rev-vdW-DF2 run on CH₃C + O → CH₂C + OH reaction with all species adsorbed on Rh(100) finished: carbon-hydrogen distance in the activated complex (bond being broken) = 1.43 Å, H-O separation at the saddle point for the nascent bond = 1.41 Å, absolute value of the transition-state imaginary frequency, frozen slab = 1553 cm-1, net charge on the adsorbate at the saddle point (Bader partitioning) = -0.99 e, zero-point energy correction to the forward activation energy = -0.14 eV
rev-vdW-DF2 run on HCO* → CO* + H* on Ir(100) (remark: the saddle is mainly another motion than the bond's breaking) finished: carbon-hydrogen distance in the activated complex (bond being broken) = 1.17 Å, absolute value of the transition-state imaginary frequency, frozen slab = 125 cm-1, net charge on the adsorbate at the saddle point (Bader partitioning) = -0.11 e, zero-point energy correction to the forward activation energy = -0.08 eV
rev-vdW-DF2 run on reaction Co(Me-amd)2* → Co(CH3NC(CH2)NCH3)(Me-amd)* + H* on Si-terminated CoSi2(111) precovered with 2.7 N(CH3)2 per nm², 1.49 nm² cell, Me-amd: N,N'-dimethylacetamidinate finished: carbon-hydrogen distance in the activated complex (bond being broken) = 1.39 Å, absolute value of the transition-state imaginary frequency, frozen slab = 970 cm-1, net charge on the adsorbate at the saddle point (Bader partitioning) = -2.02 e, zero-point energy correction to the forward activation energy = -0.20 eV
rev-vdW-DF2 run on reaction Ru(Me-amd)2* + O* → Ru(CH3NC(CH3)NCH2)(Me-amd)* + OH* on Ru(10-15), Me-amd: N,N'-dimethylacetamidinate (remark: the barrier may be far too high, as the path may not begin at the reactant's lowest pose) finished: carbon-hydrogen distance in the activated complex (bond being broken) = 1.55 Å, H-O separation at the saddle point for the nascent bond = 1.15 Å, absolute value of the transition-state imaginary frequency, frozen slab = 1254 cm-1, net charge on the adsorbate at the saddle point (Bader partitioning) = -1.33 e, zero-point energy correction to the forward activation energy = -0.15 eV